Simulation summary

Task: estimate the r²SCAN result for TaW2Pd [P4/nmm].
Answer: shear modulus 118 GPa and Young's modulus of elasticity 307 GPa

Q: What does r2SCAN+rVV10 give for defect chalcopyrite cadmium indium telluride?
A: The theoretical energy gap is 1.3 eV.
As measured, it has a band gap of 1.15 eV (293 K, indirect, unpolarized, optical absorption).

Q: What does r²SCAN give for MgZnO2 [P4/nmm]?
A: The E_f is -2.2 eV per atom.

Q: What does r²SCAN give for Cu4As7TeO24 [Pmm2]?
A: The ρ_calc is 6.10 g/cc, the energy above the convex hull of competing phases is 113 meV/atom, the cohesion energy is 3.97 eV per atom and the DOS(E_F) is 0.15 per eV per atom.

Q: What does GGA-PBEsol give for SrCa2SiO5 [I4/mcm]?
A: The E_f is -3.1 eV per atom.

Q: What does r2SCAN+U+rVV10 give for FeMoO4Cl [P4/nmm]?
A: The B_0 is 47 GPa.

Q: What does r2SCAN+rVV10 give for AgCuGaBS4 (010) [Pc]?
A: The surface energy σ is 0.5 J/m².

Q: What does r²SCAN give for Mn2Co3Ga [P-3m1]?
A: The B_0 is 171 GPa.

Q: What does r²SCAN give for Sr2Ni2GeP [Cmc21]?
A: The ρ_calc is 5.06 g/cc, the energy above the convex hull of competing phases is 7 meV/atom, the cohesion energy is 4.13 eV per atom and the DOS(E_F) is 0.41 per eV per atom.

Task: estimate the r2SCAN+U result for CaCo3As8O16 [P2/m].
Answer: mean atomic volume 15 Å3/atom

Q: What does r²SCAN give for MgCd2O3 [C2/m]?
A: The ρ_calc is 6.95 g/cc, the energy above the convex hull of competing phases is 57 meV/atom and the cohesion energy is 3.83 eV per atom.

Q: What does HSE give for Mg10Ni5Sc4O21 [C2/m]?
A: The E_f is -2.7 eV per atom.

Task: estimate the r2SCAN+rVV10 result for BaCu2O4 [P4/mnc].
Answer: B_0 67 GPa

Q: What does the study of doping limits (r2SCAN, against HSE06's band edges) give for Al2AsP [Pmc21]?
A: The p-type doping limit relative to the valence band maximum is -0.48 eV, the upper limit of the Fermi level under n-type doping, measured down from the CBM is -0.43 eV and the larger of the n-type and p-type doping limits is -0.43 eV.

Task: estimate the r2SCAN+rVV10 result for TiWN4H2 [Pm].
Answer: B_0 82 GPa

Task: estimate the r²SCAN result for ZnIn2SnP4 [I-42m].
Answer: magnetization M 0.0 Bohr magnetons per atom